First-principles data

Y2SiS (space group P4/mmm) (on the lattice of Y2SiSe) was studied in LDA (remark: without LO-TO splitting), where its highest phonon wavenumber at q = 0 (without LO–TO splitting) equals 298 cm⁻¹.
Within HSE06, InAlB2P4 (space group Pmm2) (at 10 GPa) (remark: without LO-TO splitting) is found to have a highest phonon wavenumber at q = 0 (without LO–TO splitting) of 725 cm⁻¹.
BaTiAs2 (space group P63/mmc) was studied in SevenNet-0 (machine-learned potential) (remark: without LO-TO splitting), where its highest phonon wavenumber at q = 0 (without LO–TO splitting) equals 224 cm⁻¹.
Within r2SCAN, O$_8$ScV$_2$Y (space group I$\bar{4}$) (remark: without LO-TO splitting) is found to have a highest phonon wavenumber at q = 0 (without LO–TO splitting) of 842 cm⁻¹.
Na2HfSeO6 (space group R-3) (on the lattice of Na2HfTeO6) was studied in HSE06 (remark: without LO-TO splitting), where its highest phonon wavenumber at q = 0 (without LO–TO splitting) equals 812 cm⁻¹.
BeHg$_4$Se$_5$ (space group I$\bar{4}$) was studied in PET-OMat-S+D3(BJ) (machine-learned potential) (remark: without LO-TO splitting), where its highest phonon wavenumber at q = 0 (without LO–TO splitting) equals 459 cm⁻¹.
V3Mo2 (space group R-3m) (-2.25% uniaxial strain along [0001], other dimensions held) was studied in r2SCAN (remark: without LO-TO splitting), where its highest phonon wavenumber at q = 0 (without LO–TO splitting) equals 287 cm⁻¹.
Within HSE06, GeO$_8$Sn$_3$ (space group Pmmm) (remark: without LO-TO splitting) is found to have a highest phonon wavenumber at q = 0 (without LO–TO splitting) of 834 cm⁻¹.
Mo$_2$Se$_6$W (space group Cm) (at 1 GPa) was studied in GFN1-xTB (tight binding) (remark: doubtful: it relaxed to a cell whose proportions differ from the given one's by over 8%; without LO-TO splitting), where its highest phonon wavenumber at q = 0 (without LO–TO splitting) equals 303 cm⁻¹.
ZrGa2Si (space group P4/mmm) was studied in PET-MAD-S 1.6 (machine-learned potential) (remark: without LO-TO splitting), where its highest phonon wavenumber at q = 0 (without LO–TO splitting) equals 303 cm⁻¹.
double perovskite Sr2AlTaO6 (space group Fm-3m) (-2.4% uniaxial strain along [001]) was studied in LDA (remark: without LO-TO splitting), where its highest phonon wavenumber at q = 0 (without LO–TO splitting) equals 907 cm⁻¹.
SrMgPdGe2 (space group I-4m2) (+3% shear strain between [100] and [001]) was studied in PBEsol (remark: without LO-TO splitting), where its highest phonon wavenumber at q = 0 (without LO–TO splitting) equals 283 cm⁻¹.